tetragonal Ba2O (P4/nmm), (100) facet, 5.1 Å thick layer | PBEsol | density of states within about 0.2 eV of the Fermi level: 1.101 states/eV per atom
PdAg2 (I4/mmm), (001) surface, 11.8 Å film | PBEsol | density of states within about 0.2 eV of the Fermi level: 0.371 states/eV per atom
rhombohedral CaCuGaPd (R3m), (11-20) facet, 4.3 Å thick layer | PBEsol | density of states within about 0.2 eV of the Fermi level: 0.285 states/eV per atom
tetragonal Ru2Si2Zr (I4/mmm), (100) facet, 8.1 Å thick layer | r2SCAN+SOC | density of states within about 0.2 eV of the Fermi level: 0.565 states/eV per atom
hexagonal CuGaZr (P-6m2), (11-20) facet, 4.1 Å thick layer | PBEsol | density of states within about 0.2 eV of the Fermi level: 1.278 states/eV per atom
hexagonal BaCuSi (P-6m2), (11-20) facet, 6.2 Å thick layer | PBEsol | density of states within about 0.2 eV of the Fermi level: 0.686 states/eV per atom
Y5Te (P4/mmm), (110) surface, 8.0 Å film | N12 | density of states within about 0.2 eV of the Fermi level: 1.586 states/eV per atom
Rh5V, (010)-oriented film, t ≈ 11 Å, outermost Rh atoms replaced with Pd | HSE06 | density of states within about 0.2 eV of the Fermi level: 0.692 states/eV per atom
orthorhombic MgNi2Zr (Amm2), (010) facet, 8.4 Å thick layer | PBEsol | density of states within about 0.2 eV of the Fermi level: 0.808 states/eV per atom
monoclinic Se4Ti3 (C2/m), (110) facet, 16.6 Å thick layer | PBEsol | density of states within about 0.2 eV of the Fermi level: 0.850 states/eV per atom
hexagonal Ag3Mg (P63/mmc), (0001) facet, 7.1 Å thick layer | BEEF-vdW | density of states within about 0.2 eV of the Fermi level: 0.371 states/eV per atom
tetragonal Au8Ge (I4/mmm) | LDA (remark: doubtful) | density of states within about 0.2 eV of the Fermi level: 0.314 states/eV per atom
rhombohedral PdSr2Zn (R3m), (11-20) facet, 8.8 Å thick layer | PBEsol | density of states within about 0.2 eV of the Fermi level: 0.562 states/eV per atom
cubic IrTiZn2 (F-43m), (110) facet, 8.6 Å thick layer | PBEsol (remark: doubtful: the cells may differ in a second way, such as a distortion that only some of them made, so their differences needn't come from the stated change) | density of states within about 0.2 eV of the Fermi level: 0.629 states/eV per atom
orthorhombic BNZr2 (Cmcm) | PBEsol | density of states within about 0.2 eV of the Fermi level: 0.283 states/eV per atom
tetragonal In2LaPd4 (I4/mmm), (101) facet, 4.4 Å thick layer | OFR2 | density of states within about 0.2 eV of the Fermi level: 0.609 states/eV per atom
tetragonal Al2LaSc2 (P4/mbm), (100) facet, 17.0 Å thick layer | HSE06 | density of states within about 0.2 eV of the Fermi level: 0.623 states/eV per atom
tetragonal NSc3Si (P4/mbm), (100) facet, 9.1 Å thick layer | LDA | density of states within about 0.2 eV of the Fermi level: 0.945 states/eV per atom
Ru2PtGa3 (P4/mmm) | HSE06 | density of states within about 0.2 eV of the Fermi level: 0.239 states/eV per atom
Pd2Cu2Sn (C2/m), (001) surface, 13.6 Å film | r2SCAN | density of states within about 0.2 eV of the Fermi level: 0.391 states/eV per atom
monoclinic Ga2Hf2Pt (C2/m), (100) facet, 9.0 Å thick layer | WC | density of states within about 0.2 eV of the Fermi level: 0.759 states/eV per atom
tetragonal CuSb2Sn (I-42d), (110) facet, 4.3 Å thick layer | r2SCAN (remark: doubtful) | density of states within about 0.2 eV of the Fermi level: 0.661 states/eV per atom
tetragonal PRuSr (P4/nmm), (100) facet, 4.0 Å thick layer | PBEsol | density of states within about 0.2 eV of the Fermi level: 1.050 states/eV per atom
rhombohedral CrNSiTi (R3m), (11-20) facet, 4.3 Å thick layer | r2SCAN | density of states within about 0.2 eV of the Fermi level: 0.476 states/eV per atom | spin polarisation near the Fermi level: 30.47 % | largest spin moment on one atom: 2.771 μB